First-principles data

Within N12, CuAl (P2/m, No. 10) is found to have a density of states within about 0.2 eV of the Fermi level of 0.327 states/eV per atom.